Simulation summary

Ca2MgSn5 [Pbam], 119Sn Mössbauer spectrum
functional: r²SCAN
average isomer shift relative to CaSnO3 or SnO2: 2.48 mm/s

tetragonal LaNiCuSn2 [P4/nmm], Sn-119 Mossbauer data
functional: r²SCAN
average isomer shift relative to CaSnO3 or SnO2: 1.72 mm/s